DFT results

PBEsol predicts that Ti5Ga2N3 [R-3m] has a density of states within about 0.2 eV of the Fermi energy of 0.512 states/eV per atom.
LDA gives Ga2AlN2P [Imm2] a G_Hill of 80.53 GPa, an E_VRH of 206.1 GPa, a ν_VRH of 0.279, an empirically estimated Vickers hardness of 12.16 GPa and a v_L (polycrystal) of 7.579 km s⁻¹.